reaction Ru(chd)(CO)3* → Ru(chd)(CO)2* + CO* on Al-terminated RuAl(100) precovered with 22.3 Ru per nm², 1.61 nm² cell, chd: 1,3-cyclohexadiene
functional: RPBE//rev-vdW-DF2
remark: the barrier may be too high, as the path starts above the reactants' lowest state; the search may have missed a lower arrangement of the layer
energy of the transition state relative to the gas-phase reactant: -2.21 eV

reaction Ru(CH2CHCHCH2)(PhEt)* → Ru(PhEt)* + CH2CHCHCH2* on Ru(10-15) precovered with 11.8 H per nm², 1.69 nm² cell, PhEt: ethylbenzene
functional: RPBE//rev-vdW-DF2
energy of the transition state relative to the gas-phase reactant: 0.37 eV

loss of SiH$_{3}$ from adsorbed SiH$_{3}$N(CH$_{3}$)$_{2}$, giving N(CH$_{3}$)$_{2}$* and SiH$_{3}$*, on Si-terminated Mo$_{3}$Si(110) already carrying 3.7 PF$_{3}$ per nm², 1.35 nm² surface supercell
functional: RPBE//rev-vdW-DF2
energy of the transition state relative to the gas-phase reactant: 1.85 eV
energy of the transition state less that on the clean surface, both relative to the gas: 1.36 eV

SiHCl$_{3}$* dissociation to SiCl$_{3}$* and H* on the Co/Si-terminated CoSi(100) surface at a preadsorbed CO coverage of 3.4 nm⁻², 1.17 nm² surface supercell
functional: r2SCAN+rVV10//rev-vdW-DF2
remark: the same calculation in rev-vdW-DF2 missed its lab check on clean surfaces' barriers; an earlier saddle may be higher; the slab's lower magnetic state isn't used
energy of the transition state relative to the gas-phase reactant: -1.15 eV